polar orthorhombic (Pca21) ZrO2 with Sc on 12.5% of the cation sites and compensating vacancies on 3.12% of the O sites ((111) film at 0% biaxial strain, one quasi-random Zr28Sc4O62 cell, lowest unconstrained path found for polarization reversal in 32 formula units) was studied in r2SCAN+rVV10 (remark: the polar phase is strongly distorted), where its V/N_cation at the transition state equals 33.71 Å3 and its calculated bandgap (at the transition state) equals 4.21 eV. hydrogen interstitial (H_i) in amorphous Ga2O3 (S8 (180-atom structural model)) was studied in DD-PBE0 + transition-state theory with r2SCAN prefactors (remark: a learned potential made the glass; the activation energy is too high, to judge by measurements), where its log₁₀ Dq (cm² s⁻¹), q = +1, at 100 °C equals -17.5, its log₁₀ Dq (cm² s⁻¹), q = +1, at 200 °C equals -14.2, its log₁₀ Dq (cm² s⁻¹), q = +1, at 300 °C equals -12.1 and its log₁₀ Dq (cm² s⁻¹), q = +1, at 400 °C equals -10.7. Within r²SCAN, Ti diffusion along the coincidence interface of Mo(001) with TiN(001) (8:9 coincidence cell, rotation angle 45°, TiN strained by -0.7% and -0.7%) (remark: this method missed its lab check; an idealized interface) is found to have a relative energy of substitutional Ti, referenced to the most stable Ti state there of 0.00 eV, an energy of the Ti_Mo–V_Mo pair relative to the most stable Ti state there of 0.57 eV and an energy of the Ti interstitial/interstitialcy relative to the lowest-energy Ti configuration there of 2.01 eV. a germanium vacancy (V_Ge) in the vicinity of the Ge(001)-SiO2 interface (2.0 Å on the Ge side of interface 1, site bonded to 4 Ge atoms) was studied in HSE06 (remark: one site in one model; a metastable level; not converged with the cell's size; this method missed its lab check), where its charge transition level above the Ge VBM for -1 → -2, at the fixed geometry of the initial charge state equals 0.42 eV, its E_relax after vertical transition (-1 → -2) equals 0.32 eV, its charge transition level above the Ge VBM for -2 → -1, at the fixed geometry of the initial charge state equals -0.01 eV, its E_relax after vertical transition (-2 → -1) equals 0.11 eV and its mass-weighted distortion ΔQ (-1/-2) equals 4.0 amu^½ Å. the second transition state in the aqueous cleavage of the Si-Si bond of SiH(OH)-SiH2 in the ring SiH(OH)(SiH2)5 (a cluster model of amorphous silicon) by HF (3 further explicit waters, etchant at 1 mol/L, associative path; at this point: Si-Si breaks) was studied in B3LYP-D4/C-PCM, where its d(Si–Si) for the bond to the leaving group equals 3.645 Å and its imaginary frequency magnitude equals 54 cm^-1. gaseous Mn(OH)(Me-amd) (name: (N,N'-dimethylacetamidinato)(hydroxo)manganese) was studied in G0W0@ωB97X-D3(BJ)//ωB97X-D3(BJ) (remark: not checked against measurements), where its binding energy of the occupied level numbered 1 from the HOMO, degenerate sets counted once equals 7.9 eV, its binding energy of the occupied level numbered 2 from the HOMO, degenerate sets counted once equals 8.0 eV, its binding energy of the occupied level numbered 3 from the HOMO, degenerate sets counted once equals 8.6 eV, its binding energy of the occupied level numbered 4 from the HOMO, degenerate sets counted once equals 9.4 eV, its binding energy of the occupied level numbered 5 from the HOMO, degenerate sets counted once equals 9.5 eV and its binding energy of the occupied level numbered 6 from the HOMO, degenerate sets counted once equals 10.2 eV. Within HSE06, interstitial O near the interface of amorphous HfO2 on amorphous Al2O3 (5.8 Å into the amorphous HfO2 from interface 1, bonded to 3 Hf + 1 O at charge +2, bonded to 4 Hf at charge -2) (remark: one site in one model; a metastable level; includes a wider rearrangement of the stack; the defect moves or rebonds away from this site; not converged with the cell's size; its depth differs with its charge; this method missed its lab check) is found to have a (0/-1) charge transition level above the a-HfO2 VBM of 1.78 eV, a thermodynamic transition level (0/-1), energy below the conduction band minimum of amorphous HfO2 of 3.78 eV, a (0/-1) charge transition level above the a-Al2O3 VBM of 1.95 eV and a thermodynamic transition level (0/-1), energy below the conduction band minimum of amorphous Al2O3 of 3.49 eV. Within rev-vdW-DF2 with HSE06 band edges, Fe on B's site in Al7BN8 (Cm) (an ordered alloy, with the pure elements as reservoirs) (remark: not checked against measurements) is found to have a defect formation energy at mid-gap of 1.40 eV and a q minimizing the formation energy E_f(q) at EF = Eg/2 above the VBM of 0.00 e. Within r2SCAN+rVV10 with HSE06 band edges, Se incorporated on the As sublattice in Al2SbAs (P-4m2) (alloy with ordered site occupancies) (remark: this method missed its lab check) is found to have a highest stable defect charge state of 1 e and a lowest stable charge state q of 0.00 e. MoBr4 + H2O → MoH(OH)Br4 (gas phase, oxidative addition) was studied in transition-state theory with Eckart tunneling on ωB97M-V//ωB97X-D3(BJ) (remark: this method missed its lab check on rates; a lower saddle may exist; needs a change of spin, so may be far slower; another path, which needs no crossing of spins, may set the rate; may be far slower at low pressure), where its decadic logarithm of the fraction of reactive collisions for the singlet pathway in the infinite-pressure limit at 100 °C equals -35.0, its decadic logarithm of the fraction of reactive collisions for the singlet pathway in the infinite-pressure limit at 200 °C equals -28.5, its decadic logarithm of the fraction of reactive collisions for the singlet pathway in the infinite-pressure limit at 300 °C equals -24.2 and its decadic logarithm of the fraction of reactive collisions for the singlet pathway in the infinite-pressure limit at 400 °C equals -21.2. the gas-phase oxidative addition Rh(C2H4)Cp + PH3 → RhH(C2H4)(PH2)Cp was studied in ωB97X-D3(BJ), where its d(P–H) of the broken bond in the product equals 2.34 Å, its product Mayer bond order for the broken phosphorus–hydrogen bond equals 0.13, its d(Rh–P) of the new bond in the product equals 2.32 Å, its Rh–P Mayer bond order in the product (new bond) equals 0.91, its d(Rh–H) of the new bond in the product equals 1.53 Å and its Rh–H Mayer bond order in the product (new bond) equals 0.78. Within PBEsol (partly with r2SCAN force constants) + T-matrix, the O vacancy in ZnInGaO4 (zinc indium gallium oxide) (R3m) (ordered model, O site coordinated by 3 Ga and 1 Zn, charge state +2) (remark: not checked against measurements; the defect's scattering is probably a little low; a charged defect's resonance can depend on the cell's size; the change in the bonds probably reaches beyond the atoms calculated; the real, disordered material conducts heat much less well; a lower structure may have been missed; this charge state may not be the stable one) is found to have a lowest frequency of resonant phonon scattering, identified from phase shifts, sharp or broad of 2.5 THz.